- LaS$_6$Y$_3$ (P2$_1$/m, monoclinic), (30$\bar{1}$) surface, terminated by S over 2 S: r²SCAN shift of the outer S atoms toward the vacuum, relative to the slab midplane -0.13 Å
- SrTa4O11 (P6322), (11-20) surface, ending in 2 O over half a plane of O, 2 Ta, TaO2 and 2 O: r²SCAN shift of the outer O atoms toward the vacuum, relative to the slab midplane -0.08 Å
- GeNiTm (Pnma, orthorhombic), (101) surface, terminated by Tm$_2$NiGe over NiGe: r²SCAN shift of the outer Ni atoms toward the vacuum, relative to the slab midplane -0.47 Å, shift of the outer Tm atoms toward the vacuum, relative to the slab midplane -0.06 Å, shift of the outer Ge atoms toward the vacuum, relative to the slab midplane -0.08 Å
- Rb2WCl6 (C2/m), (20-1) surface, ending in RbCl3 over W: r2SCAN+U+rVV10 shift of the outer Cl atoms toward the vacuum, relative to the slab midplane 0.01 Å, shift of the outer Rb atoms toward the vacuum, relative to the slab midplane -0.18 Å